{"formula": "gas-phase ion-pair formation e⁻ + Ti(CH2SiMe3)Cl3 → Ti(CH2SiMe3)Cl2⁺ (rearranged) + Cl⁻ + e⁻", "xc": "B2GP-PLYP-D3(BJ)//ωB97X-D3(BJ)", "remark": "not checked against measurements", "thermochemical threshold energy at 0 K [eV]": 7.40}